{"formula": "additional tin atom in the amorphous Cu50Ta50 matrix", "case": "initially placed in the largest voids and relaxed, averaged over sites", "xc": "r²SCAN", "remark": "this method missed its lab check; a learned potential made the glass; other atoms move most in some hops; single hops understate the barrier to diffusion", "barrier of the easiest single hop [eV]": 1.24}
{"formula": "additional molybdenum atom in the amorphous Ta2N matrix", "case": "initially placed in the largest voids and relaxed, averaged over sites", "xc": "PBEsol on r2SCAN geometries", "remark": "the same calculation in r2SCAN missed its lab check; a learned potential made the glass; other atoms move most in some hops; some hops don't start from their lowest state; single hops understate the barrier to diffusion", "barrier of the easiest single hop [eV]": 1.68, "solution energy at the easiest hop's saddle (against bulk Mo) [eV]": 2.05}
{"formula": "additional hafnium atom in the amorphous Ta4N5 matrix", "case": "initially placed in the largest voids and relaxed, averaged over sites", "xc": "r²SCAN", "remark": "this method missed its lab check; a learned potential made the glass; the glass settled further at some sites; some hops don't start from their lowest state; some hops end in hardly any well; single hops understate the barrier to diffusion", "barrier of the easiest single hop [eV]": 1.87, "solution energy at the easiest hop's saddle (against bulk Hf) [eV]": 0.56}
{"formula": "an extra Ir atom in amorphous Ta39Al14N47", "case": "relaxed from the largest voids, mean over sites", "xc": "PBEsol on r2SCAN geometries", "remark": "the same calculation in r2SCAN missed its lab check; a learned potential made the glass; the glass settled further at some sites; single hops understate the barrier to diffusion", "barrier of the easiest single hop [eV]": 1.54, "solution energy at the easiest hop's saddle (against bulk Ir) [eV]": 2.18}